Within r2SCAN+rVV10, the etch step (*CH2)2(*O)SiF + H(g) → (*CH2)(*O)SiHF + *CH2• (H• breaking the Si-C back bond, from the Si side; CH2 in place of two of the site's O neighbours) on α-cristobalite SiO$_2$(101) with 4.9 ≡Si-OH per nm² (one OH per surface Si bearing it) (1.63 nm² cell) (remark: this method missed its lab check on barriers; semilocal DFT tends to lower or remove radicals' barriers) is found to have a ΔE‡ relative to the adsorbed state of 0.62 eV, a relative energy of the transition state, with the separated reactants as zero of 0.55 eV, an energy barrier for the back reaction of 0.50 eV and an overall energy barrier (largest energy rise from any state to any later state) of 0.62 eV.
Within r2SCAN+rVV10, the reaction Si-H* + SiH4 → Si-SiH3* + H2 on Si(110) covered by a monolayer of hydrogen (one atom bound to each uppermost Si) (1.25 nm² cell) (remark: this method missed its lab check on barriers; a lower path may exist) is found to have a ΔE‡ (from the adsorbed state) of 2.56 eV and a transition-state level, with the zero of energy at the separated reactants of 2.41 eV.